N substituting for O (4-fold site) in InAlO3 (R32) (16.7% N) was studied in PBE (remark: doubtful), where its maximum atom-resolved spin moment equals 0.491 μ_B.